rhombohedral CuAgF6 [R-3] by HSE06+D3 -> E_form -1.1 eV/atom